We ran DFT (PBEsol) on YGe2TaO8 (I-4m2) and found that its static permittivity is 15.
We ran SOGGA on Sr4AuGa (P4/mmm) (remark: doubtful: it includes the strain energy of another functional's geometry) and found that its energy of formation is -0.3 eV per atom.
We ran DFT (PBEsol) on La2PdNi4Sb3 (P-4m2) and found that its density of states within about 0.4 eV of the Fermi level is 0.695 states/eV per atom.
When a neutral Se interstitial (Se_i) in B4 magnesium selenide (36-site supercell) is calculated with DFT (PBEsol), the calculated widest gap near the Fermi level is 1.893 eV and the calculated gap between filled and empty levels is 1.893 eV. Experimentally, undoped MgSe (zinc blende, F-43m) has a band gap of 4.05 eV (300 K).
We ran DFT (PBEsol) on the (11-20) surface of Ti2N (P-31m) (10.2 Å film) and found that its surface energy is 2.9 J/m².
When Br replacing Te (BrTe) in K2Pd3Te4 (Fmmm) (on 1 of 16 sublattice sites) is calculated with optB86b-vdW, the calculated widest gap near the Fermi level is 0.220 eV and the calculated gap between filled and empty levels is 0.000 eV.
We ran HSE06 hybrid DFT on tetragonal cesium pertechnetate and found that its energy of formation is -1.8 eV per atom.
We ran DFT-LDA on Te replacing Sb (TeSb) in Ag2GeSbS4 (Pmn21) (on 1 of 4 sublattice sites) and found that its density of states within about 0.4 eV of the Fermi level is 0.147 states/eV per atom.
We ran BEEF-vdW on Nb replacing Hf (NbHf) in half-Heusler HfIrSb (on 1 of 16 sublattice sites) and found that its net spin moment of the cell is 0.923 μB and its largest spin moment on one atom is 0.521 μB.
We ran DFT (PBEsol) on Mg2Zn3S2Te3 (R3m) and found that its mean electron mass is 0.17 electron masses.
We ran r2SCAN+rVV10 on neutral Mg on the Cr site (MgCr) in Mg2Cr3GaS8 (R-3m) (pure-element reservoirs, 28-atom supercell) (remark: not the ground state; doubtful: it includes the strain energy of another functional's geometry) and found that its defect formation energy is 0.6 eV.
We ran r2SCAN meta-GGA on a (110)-oriented ordered GaP0.5Sb0.5 surface (I-42d) (8.2 Å thick film) and found that its electron affinity is 4.0 eV.
We ran HSE06 hybrid DFT on As replacing O (AsO) (next to 4 Ba and 2 Sr) in ordered Ba0.8Sr0.2O (I4/m) (on 1 of 20 sublattice sites) and found that its calculated widest gap near the Fermi level is 1.469 eV, its calculated gap between filled and empty levels is 0.911 eV, its net spin moment of the cell is 1 μB and its largest spin moment on one atom is 0.352 μB.
When a (10-11)-oriented Li3In2 surface (R-3m) (3.9 Å thick film) is calculated with PET-OMat-S (machine-learned potential), the surface energy is 0.7 J/m².
When a (100)-oriented CaNi3Sb2 surface (C2/m) (7.1 Å thick film) is calculated with HSE06 hybrid DFT, the density of states within about 0.2 eV of the Fermi level is 0.576 states/eV per atom.
We ran optB88-vdW on a neutral In-on-Al antisite (3-fold site) in In4Al2N5As (Cm) (36-atom cell, from the pure elements) (remark: doubtful: it includes the strain energy of another functional's geometry) and found that its defect formation energy is 2.8 eV.